First-principles data

Compound & Space group & Case & Functional & Volume per atom [Å^3/atom] \\
\hline
lanthanum scandium aluminum oxide La₂ScAlO₆ & #123 & at 8 GPa & GGA-PBE & 12 \\